Simulation summary

When Fr2NiF4 [I4/mmm] is calculated with r²SCAN, the V/N is 25.4 A^3/atom. We ran sX-LDA on Al3As2Sb [Pmn21] and found that its calculated energy gap is 1.02 eV. When a tetragonal CaLa4Au5(110) slab [P4/mmm] (10.4 Å film) is calculated with HSE, the calculated energy gap is 0.00 eV. We ran GGA-PBEsol on a v_N[0] center (site 5 of 5) in monoclinic In2B3N5 [Cm] (30-atom cell, from the pure elements) and found that its energy of formation is 4.50 eV. When rhombohedral In3Te4 [R-3m] is calculated with r²SCAN, the DOS near E_F (about ±0.4 eV) is 0.221 states/eV per atom. When the (11-20) surface of Nb4GaC2P [P-6m2] (8.0 Å film) is calculated with r²SCAN, the DOS near E_F (about ±0.2 eV) is 0.597 states/eV per atom. When a C_O center (next to 3 Al) in calcium titanate-type MgAl2O4 (6.25% C) is calculated with PBEsol+SOC, the total magnetic moment per cell is 1.997 Bohr magnetons, the highest spin moment of any atom is 0.722 Bohr magnetons and the maximum absolute local orbital moment is 0.001 Bohr magnetons. When a C_O center (3-fold site) in lakargiite (CaZrO3) (1 in 24) is calculated with HSE (remark: doubtful: two programs disagree under PBEsol), the highest spin moment of any atom is 1.172 Bohr magnetons. When a rhombohedral Fe2Sb3(10-11) slab [R-3c] (10.4 Å film) is calculated with AM05 (remark: doubtful: it includes the strain energy of another functional's geometry), the surface energy γ is 1.33 J m⁻². We ran SevenNet-0 (machine-learned potential) on Na2SiN2 [C2/m] (remark: doubtful) and found that its compression modulus is 39 GPa. We ran HSE06+D3(BJ) on a sheet of BiSb5Se6Te3 [Cm] (1 layer) and found that its conduction band minimum below the vacuum level is 4.57 eV. We ran GGA-PBEsol on an orthorhombic BaNiGa2(001) slab [Cmcm] (10.6 Å film) and found that its surface energy γ is 0.97 J m⁻². We ran GGA-PBEsol on cubic NaLi3Ca4Tl4Sn4 [P-43m] and found that its ΔH_f is -0.45 eV/atom. We ran GGA-PBEsol on rhombohedral Y5P4Sb [R-3m] and found that its elastic stiffness coefficient c33 is 139.3 GPa, its elastic stiffness coefficient c44 is 73.24 GPa, its Hill-averaged Poisson ratio is 0.245, its speed of sound (longitudinal, polycrystalline) is 5.625 km s⁻¹, its transverse sound velocity v_t of the polycrystalline aggregate is 3.268 km s⁻¹ and its Debye temperature from elastic constants is 378.7 K. We ran r²SCAN on Si substituting for Ge (site 2 of 2) in Sn2Ge4Te7 [R-3m] (1 in 16) and found that its DOS near E_F (about ±0.4 eV) is 0.404 states/eV per atom. We ran r²SCAN on cubic Sr3CaSe4 [Pm-3m] and found that its electron band mass is 0.40 m_e. When orthorhombic ZrI2Cl [Amm2] is calculated with HSE06+D3(BJ) (remark: doubtful), the calculated width of the largest electronic gap close to E_F is 0.968 eV. We ran DFT-LDA on a sheet of gamma-H4NI (2 layers) and found that its electron band mass is 0.38 m_e. When monoclinic SnTeS4 [P2/m] is calculated with HSE06+D3, the calculated min. direct gap is 1.691 eV. When a v_Li[0] center (site 1 of 3) in monoclinic Li3RuO4 [P2/c] (32-atom cell) is calculated with HSE, the calculated width of the largest electronic gap close to E_F is 1.454 eV, the calculated occupied-unoccupied gap is 1.454 eV, the total magnetic moment per cell is 1 Bohr magnetons and the highest spin moment of any atom is 1.713 Bohr magnetons. We ran r²SCAN+rVV10 on a tetragonal RbAgC2(110) slab [P4/mmm] (15.8 Å film) and found that its IP is 5.08 eV. When tetragonal MgHfZn2 [P4/mmm] is calculated with HSE, the calculated energy gap is 0.00 eV. When a tetragonal ScTi4In5(110) slab [P4/mmm] (8.5 Å film) is calculated with HSE03 (remark: doubtful), the magnetization M is 0.53 μB/atom. When a tetragonal Rh4PtGa5(101) slab [P4/mmm] (8.6 Å film) is calculated with optB88-vdW, the DOS near E_F (about ±0.2 eV) is 0.420 states/eV per atom. When a sheet of ZrV2Te6 is calculated with HSE, the electron work function is 5.56 eV. When monoclinic Zr2SnWS6Se2 [Cm] is calculated with TASK, the DOS near E_F (about ±0.4 eV) is 0.324 states/eV per atom. When a Bi_Si center in monoclinic SiS2 [P21/c] (1 in 12) is calculated with TASK, the total magnetic moment per cell is 1 Bohr magnetons and the highest spin moment of any atom is 0.195 Bohr magnetons. When LaAgMo2O8 [I-4] is calculated with WC (remark: doubtful: it includes the strain energy of another functional's geometry), the ΔH_f is -2.17 eV/atom. We ran r²SCAN on a Bi_Nb center in L21 NbRu2Al (12.5% Bi) and found that its DOS near E_F (about ±0.4 eV) is 0.066 states/eV per atom. When orthorhombic VNi3 [Pmmn] is calculated with MEAM (force field) (remark: without LO-TO splitting), the highest Γ-point phonon frequency is 429 1/cm. We ran r²SCAN on a monoclinic Rb2IrO2F4(110) slab [C2/m] (10.3 Å film) and found that its magnetization M is 0.11 μB/atom. We ran GGA-PBEsol on a Te_Cu center in chalcopyrite CuAlSe2 (1 in 8) (remark: doubtful) and found that its total magnetic moment per cell is 0.330 Bohr magnetons and its highest spin moment of any atom is 0.073 Bohr magnetons.